Crystal; Space group; System; Method; Result
TaAgRb2S4; No. 70; -; r2SCAN+rVV10; "S quadrupolar coupling constant CQ (absolute value) 8.31 MHz; highest zero-field quadrupole resonance frequency of the S nuclei 4.20 MHz"
MnAg2AsSe4; No. 82; -; r2SCAN+rVV10; "mean Bader charge on silver atoms 0.34 e; mean Bader charge on manganese atoms 1.09 e; mean Bader charge on arsenic atoms 0.63 e; mean Bader charge on selenium atoms -0.60 e"
ZnAu2Ni; No. 99; -; r2SCAN; volume per atom 14.6 A^3/atom
CrMgLa2O6; No. 12; -; r2SCAN+U; "La 5d orbital occupancy per atom 1.1; La 5d-band center vs. VBM (occupied states) -3.09 eV; La 4f orbital occupancy per atom 0.2; La 4f-band center vs. VBM (occupied states) -2.17 eV; Cr 3d orbital occupancy per atom 3.9; Cr 3d-band center vs. VBM (occupied states) -3.10 eV"
Bi3SbTe6; No. 11; -; HSE06; calculated band-gap energy 0.95 eV
BaIr2GeAs; I4mm; 193Ir Mössbauer spectrum; r2SCAN; δIS (Ir, rel. to Ir metal) -0.72 mm/s
AgYSrTeSe2; No. 63; -; r2SCAN+rVV10; "minimum silver–selenium bond distance d_min 2.62 angstrom; minimum silver–tellurium bond distance d_min 2.75 angstrom; minimum yttrium–selenium bond distance d_min 2.91 angstrom; minimum strontium–selenium bond distance d_min 3.22 angstrom"
Ba4NaP3O; No. 140; -; r2SCAN+rVV10; volume per atom 28.0 A^3/atom
AlCeRbS4; No. 11; -; r2SCAN+rVV10; "average Bader volume per Rb atom 28.2 Å3; average Bader volume per Ce atom 18.7 Å3; average Bader volume per Al atom 4.8 Å3; average Bader volume per S atom 32.2 Å3"
ScAgSe2; No. 113; -; r2SCAN; "C11 98.2 GPa; C12 44.4 GPa; C13 52.9 GPa; C33 92.7 GPa; C44 35.2 GPa; C66 36.3 GPa"
Ni3YSi3; No. 139; -; r2SCAN; "Drude plasma frequency 4.91 eV; vF,rms 5.84 ×10⁵ m/s; product of resistivity and mean free path 12.4 ×10⁻¹⁶ Ω m²; plasma frequency along the direction where it is lowest 3.26 eV; highest plasma frequency ωp in any direction 5.55 eV; ρλ product along the best axis 9.72 ×10⁻¹⁶ Ω m²"
Mg2RhIr; Cm; -; r2SCAN; "bare Drude plasma energy 4.25 eV; minimum unscreened ħω_p over polarizations 3.28 eV; lowest volume plasmon energy Ep 12.99 eV; solar energy absorption of an opaque layer 42 %; daylight transmission at 10 nm thickness 16 %; spectral extent of optical hyperbolicity 0.00 eV"
BaV3(BO3)4; P1; -; r2SCAN+U shifted to the HSE06 gap; "calculated absorption onset energy minus bandgap 0.01 eV; direct absorption edge (α = 10 μm⁻¹) 1.34 eV; direct contribution to the absorption coefficient at 589 nm 0.00 per μm; limiting efficiency of a 0.5-micrometre-thick solar cell based on the direct absorption spectrum 25.6 %"
MgNa6F8; No. 225; -; r2SCAN; VB1–VB2 splitting 0.00 eV
MgCeSbN; No. 129; -; r2SCAN; calculated band-gap energy 0.33 eV
Zr3Ba8Sb4O24; No. 139; -; r2SCAN; K0 138 GPa